compound & symmetry & system & theory & mean Al–O distance (defect Al to 4 O neighbours) [Å] \\
\hline
wurtzite ZnO & No. 186 & complex of a substitutional Al impurity at the Zn site and a substitutional Na impurity at the Zn site, C1 geometry, q = 0 & HSE06 at r2SCAN's lattice & 1.782 \\